Formula & Case & Method & Remark & Result \\
\hline
GaAlAs2 (P-4m2) with Si on 1.56% of the As sites (3.4×10²⁰ cm⁻³) & ordered alloy, periodic array of neutral dopants, at the undoped r2SCAN lattice, no spin-orbit coupling & TASK on r2SCAN geometries & not checked against measurements & relative band velocity at E_F (doped/undoped, with the dopant-array band-folding correction) 0.93; band-unfolding weight on the Fermi surface 82 %; site-projected band weight on Si (Fermi surface) 5.9 %; contribution of the replaced host atom to the band at the Fermi surface before doping 1.2 % \\
GaAs:Cl (F-43m, N_Cl = 6.9×10²⁰ cm⁻³, 3.12% of As sites) & periodic array of neutral dopants, at the undoped r2SCAN lattice, site symmetry mm2, no spin-orbit coupling & DFT-r2SCAN & not checked against measurements & CB group velocity divided by that of the pristine host, corrected for supercell folding and taken at the level one electron per impurity atom would reach 0.81; retained spectral weight (unfolded conduction band, at the level for 1 electron/dopant) 64 %; Cl character of the conduction band at the Fermi level corresponding to one electron per dopant 1.7 %; projection of the pristine host conduction band onto the atom the dopant replaces, at the Fermi energy assuming one electron per dopant 1.3 % \\
BP:Sn (F-43m, N_Sn = 6.7×10²⁰ cm⁻³, 1.56% of B sites) & periodic array of neutral dopants, at the undoped r2SCAN lattice, no spin-orbit coupling & TASK on r2SCAN geometries & not checked against measurements & relative band velocity at E_F (doped/undoped, with the dopant-array band-folding correction) 1; band-unfolding weight on the Fermi surface 84 %; site-projected band weight on Sn (Fermi surface) 4.2 %; contribution of the replaced host atom to the band at the Fermi surface before doping 0.6 % \\
GaAlAs2 (P-4m2) at a substitutional S doping level of 1.4×10²¹/cm³ (6.25% of As positions) & ordered alloy, periodic array of neutral dopants, at the undoped r2SCAN lattice, no spin-orbit coupling & HSE06 on r2SCAN geometries & not checked against measurements & relative band velocity at E_F (doped/undoped, with the dopant-array band-folding correction) 0.95; band-unfolding weight on the Fermi surface 90 %; site-projected band weight on S (Fermi surface) 5.2 %; contribution of the replaced host atom to the band at the Fermi surface before doping 2.5 % \\
InAs (F-43m) with Al on 3.12% of the In sites (5.6×10²⁰ cm⁻³) & periodic array of neutral dopants, at the undoped r2SCAN+rVV10 lattice, no spin-orbit coupling & DFT-r2SCAN & not checked against measurements & CB group velocity divided by that of the pristine host, corrected for supercell folding and taken at the level one electron per impurity atom would reach 0.99; retained spectral weight (unfolded conduction band, at the level for 1 electron/dopant) 98 %; Al character of the conduction band at the Fermi level corresponding to one electron per dopant 0.9 %; projection of the pristine host conduction band onto the atom the dopant replaces, at the Fermi energy assuming one electron per dopant 2.0 % \\
2H-WS2 (P63/mmc) substitutionally doped with molybdenum to 7.7×10²⁰ cm⁻³ (4.17% of the tungsten sites) & bulk layered crystal, periodic array of neutral dopants, at the undoped r2SCAN+rVV10 lattice, no spin-orbit coupling & r2SCAN on r2SCAN+rVV10 geometries & not checked against measurements & CB group velocity divided by that of the pristine host, corrected for supercell folding and taken at the level one electron per impurity atom would reach 0.98; retained spectral weight (unfolded conduction band, at the level for 1 electron/dopant) 98 %; Mo character of the conduction band at the Fermi level corresponding to one electron per dopant 4.0 %; projection of the pristine host conduction band onto the atom the dopant replaces, at the Fermi energy assuming one electron per dopant 3.1 % \\
SiGe:O (F-43m, N_O = 3.7×10²⁰ cm⁻³, 1.56% of Si sites) & ordered alloy, periodic array of neutral dopants, at the undoped r2SCAN lattice, site symmetry 3m, no spin-orbit coupling & DFT-r2SCAN & not checked against measurements; another form is close in energy, and other methods may prefer it & CB group velocity divided by that of the pristine host, corrected for supercell folding and taken at the level one electron per impurity atom would reach 0.95; retained spectral weight (unfolded conduction band, at the level for 1 electron/dopant) 89 %; O character of the conduction band at the Fermi level corresponding to one electron per dopant 0.7 %; projection of the pristine host conduction band onto the atom the dopant replaces, at the Fermi energy assuming one electron per dopant 0.7 % \\
Si3Ge (P-4m2) doped with 3.8×10²⁰ cm⁻³ phosphorus (1.04% of the Si sites) & ordered alloy, periodic array of neutral dopants, site beside 4 Si, at the undoped r2SCAN lattice, site symmetry -42m, no spin-orbit coupling & HSE06 on r2SCAN geometries & not checked against measurements; another form is close in energy, and other methods may prefer it & relative band velocity at E_F (doped/undoped, with the dopant-array band-folding correction) 1.01; band-unfolding weight on the Fermi surface 99 %; site-projected band weight on P (Fermi surface) 0.9 %; contribution of the replaced host atom to the band at the Fermi surface before doping 0.3 % \\
InAs:Ga (F-43m, N_Ga = 5.6×10²⁰ cm⁻³, 3.12% of In sites) & periodic array of neutral dopants, at the undoped r2SCAN+rVV10 lattice, no spin-orbit coupling & HSE06 on r2SCAN geometries & not checked against measurements & CB group velocity divided by that of the pristine host, corrected for supercell folding and taken at the level one electron per impurity atom would reach 1; retained spectral weight (unfolded conduction band, at the level for 1 electron/dopant) 98 %; Ga character of the conduction band at the Fermi level corresponding to one electron per dopant 2.1 %; projection of the pristine host conduction band onto the atom the dopant replaces, at the Fermi energy assuming one electron per dopant 1.9 % \\
MgZnO2 (Pmc21) with 6.25% of the O sites occupied by H (2.6×10²¹ cm⁻³) & ordered alloy, periodic array of neutral dopants, site beside 2 Mg and 2 Zn, at the undoped r2SCAN lattice, site symmetry m, no spin-orbit coupling & HSE06 on r2SCAN geometries & not checked against measurements; another form is close in energy, and other methods may prefer it & relative band velocity at E_F (doped/undoped, with the dopant-array band-folding correction) 0.86; band-unfolding weight on the Fermi surface 77 %; site-projected band weight on H (Fermi surface) 1.4 %; contribution of the replaced host atom to the band at the Fermi surface before doping 3.6 % \\
orthorhombic MgZnO2 (Pmc2₁) doped with Ge at 3.12% of the Zn sites, i.e. 6.6×10²⁰ Ge per cm³ & ordered alloy, periodic array of neutral dopants, at the undoped r2SCAN lattice, site symmetry m, no spin-orbit coupling & TASK on r2SCAN geometries & not checked against measurements; another form is close in energy, and other methods may prefer it & CB group velocity divided by that of the pristine host, corrected for supercell folding and taken at the level one electron per impurity atom would reach 0.95; retained spectral weight (unfolded conduction band, at the level for 1 electron/dopant) 89 %; Ge character of the conduction band at the Fermi level corresponding to one electron per dopant 1.7 %; projection of the pristine host conduction band onto the atom the dopant replaces, at the Fermi energy assuming one electron per dopant 1.1 % \\
GaSb (F-43m) with Cd on 6.25% of the Ga sites (1.1×10²¹ cm⁻³) & periodic array of neutral dopants, at the undoped r2SCAN+rVV10 lattice, no spin-orbit coupling & DFT-r2SCAN & not checked against measurements & relative band velocity at E_F (doped/undoped, with the dopant-array band-folding correction) 0.98; band-unfolding weight on the Fermi surface 84 %; site-projected band weight on Cd (Fermi surface) 3.7 %; contribution of the replaced host atom to the band at the Fermi surface before doping 1.5 % \\
InAs:Ca (F-43m, N_Ca = 2.8×10²⁰ cm⁻³, 1.56% of In sites) & periodic array of neutral dopants, at the undoped r2SCAN+rVV10 lattice, no spin-orbit coupling & DFT-r2SCAN & not checked against measurements & relative band velocity at E_F (doped/undoped, with the dopant-array band-folding correction) 0.90; band-unfolding weight on the Fermi surface 93 %; site-projected band weight on Ca (Fermi surface) 1.4 %; contribution of the replaced host atom to the band at the Fermi surface before doping 0.4 % \\
InAs (space group F-43m) doped with Hg to 1.1×10²¹ cm⁻³ (6.25% substitution of In) & periodic array of neutral dopants, at the undoped r2SCAN+rVV10 lattice, no spin-orbit coupling & LAK on r2SCAN geometries & not checked against measurements & relative band velocity at E_F (doped/undoped, with the dopant-array band-folding correction) 1.01; band-unfolding weight on the Fermi surface 76 %; site-projected band weight on Hg (Fermi surface) 7.6 %; contribution of the replaced host atom to the band at the Fermi surface before doping 1.7 % \\
P-4m2 phase of InAlP2 with beryllium substituted for 6.25% of its aluminum atoms (6.8×10²⁰ dopants per cm³) & ordered alloy, periodic array of neutral dopants, at the undoped r2SCAN lattice, no spin-orbit coupling & HSE06 on r2SCAN geometries & not checked against measurements & relative band velocity at E_F (doped/undoped, with the dopant-array band-folding correction) 1.01; band-unfolding weight on the Fermi surface 97 %; site-projected band weight on Be (Fermi surface) 0.6 %; contribution of the replaced host atom to the band at the Fermi surface before doping 0.4 % \\
As-doped InGaZnO4 (R3m, 11.1% of Zn sites substituted, 1.4×10²¹ cm⁻³) & crystal with Ga and Zn in separate layers, periodic array of neutral dopants, at the undoped r2SCAN lattice, site symmetry 1, no spin-orbit coupling & DFT-r2SCAN & not checked against measurements; another form is close in energy, and other methods may prefer it & relative band velocity at E_F (doped/undoped, with the dopant-array band-folding correction) 0.94; band-unfolding weight on the Fermi surface 87 %; site-projected band weight on As (Fermi surface) 1.6 %; contribution of the replaced host atom to the band at the Fermi surface before doping 0.8 % \\
P63mc 4H-SiC with 1.56% substitution of Si by O (7.6×10²⁰ cm⁻³) & periodic array of neutral dopants, site beside 4 C (hexagonal), at the undoped r2SCAN lattice, site symmetry m, no spin-orbit coupling & LAK on r2SCAN geometries & not checked against measurements; another form is close in energy, and other methods may prefer it & CB group velocity divided by that of the pristine host, corrected for supercell folding and taken at the level one electron per impurity atom would reach 0.97; retained spectral weight (unfolded conduction band, at the level for 1 electron/dopant) 83 %; O character of the conduction band at the Fermi level corresponding to one electron per dopant 1.6 %; projection of the pristine host conduction band onto the atom the dopant replaces, at the Fermi energy assuming one electron per dopant 1.2 % \\